With PBEsol, we obtain for ScNi2Sb (Fm-3m) a near-Fermi-level density of states (DOS, window half-width ≈ 0.2 eV) of 0.478 states/eV per atom and a mean magnitude of the group velocity on the Fermi surface of 3.722 10⁵ m/s.
With WC, we obtain for the (1 0 0) facet of silver antimonide (Ag8Sb) (I4/mmm, #139) (8.7-Å-thick slab) a near-Fermi-level density of states (DOS, window half-width ≈ 0.2 eV) of 0.272 states/eV per atom.
With LDA, we obtain for the (100) surface of La2Ni4P3 (I-4m2) (7.9 Å film) a near-Fermi-level density of states (DOS, window half-width ≈ 0.2 eV) of 0.664 states/eV per atom.
With BLYP, we obtain for the (10-10) facet of manganese hafnium antimonide (MnHfSb2) (P-3m1, #164) (6.9-Å-thick slab) a near-Fermi-level density of states (DOS, window half-width ≈ 0.2 eV) of 0.618 states/eV per atom, a degree of spin polarisation around EF of -3.16 % and a max. atomic spin moment ms of 3.558 μB.
With HISS, we obtain for the (1 0 0) facet of strontium cadmium germanide (SrCd2Ge2) (I4/mmm, #139) (4.5-Å-thick slab) a near-Fermi-level density of states (DOS, window half-width ≈ 0.2 eV) of 0.284 states/eV per atom.
With HISS, we obtain for the (0 0 1) facet of Au-Ag-Zn compound Au3Ag2Zn2 (C2/m, #12) (12.6-Å-thick slab) (remark: doubtful) a near-Fermi-level density of states (DOS, window half-width ≈ 0.2 eV) of 0.260 states/eV per atom.
Calculations on the (010) surface of Ba4Sr3Ca2 (C2/m) (10.0 Å film) with r²SCAN yield a near-Fermi-level density of states (DOS, window half-width ≈ 0.2 eV) of 1.479 states/eV per atom.
With SCAN+rVV10, we obtain for SmAu2Si2 (I4/mmm) a near-Fermi-level density of states (DOS, window half-width ≈ 0.2 eV) of 1.028 states/eV per atom, a degree of spin polarisation around EF of 74.09 % and a max. atomic spin moment ms of 5.371 μB.
Calculations on LaIrGe2 (Cmcm) with rev-vdW-DF2 yield a near-Fermi-level density of states (DOS, window half-width ≈ 0.2 eV) of 0.522 states/eV per atom.
Calculations on the (1 1 0) facet of Sc-Ru-Bi compound Sc2RuBi (P4/mmm, #123) (6.9-Å-thick slab) with EV93 (remark: doubtful) yield a near-Fermi-level density of states (DOS, window half-width ≈ 0.2 eV) of 0.755 states/eV per atom.
Calculations on the (1 0 1) facet of hafnium palladium hydride (Hf2PdH2) (I4/mmm, #139) (9.2-Å-thick slab) with rMS-RPBEl yield a near-Fermi-level density of states (DOS, window half-width ≈ 0.2 eV) of 0.631 states/eV per atom.
With GAM, we obtain for the (010) surface of Ni3AgSn2Sb (Cm) (4.1 Å film) a near-Fermi-level density of states (DOS, window half-width ≈ 0.2 eV) of 0.694 states/eV per atom.